DFT results

Formula; Case; Method; Remark; Energy of the substitutional Th above the most stable state of Th there [eV]; Energy of the pair of substitutional Th and a vacancy on Ir sites above the most stable state of Th there [eV]
Th diffusion along the coincidence interface of Ir(111) with bcc Ta(110); matched at 6:5 surface cells, rotated by 19.5°, Ta strained by 0.8% and -1.3%; RPBE; "the same calculation in r2SCAN missed its lab check; an idealized interface"; 0.00; 0.01